Simulation summary

| Compound | Space group | System | Functional | WF [eV] |
|---|---|---|---|---|
| (100) tetragonal GdTe<sub>2</sub> surface | P4/nmm | 4.4 Å film | r2SCAN | 5.5 |